Simulation summary

Within HSE06 on r2SCAN geometries, a Ga atom (bonded to 4 O at 1.80 to 1.89 Å) (the higher in coupling of 2 such) in a-InGaZnO4 obtained at a quenching rate of 270 K ps⁻¹ (no defects, quench #8) (remark: such values missed their lab check; a learned potential made the glass) is found to have a ⁷¹Ga NMR quadrupolar coupling parameter C_Q of -13.1 MHz.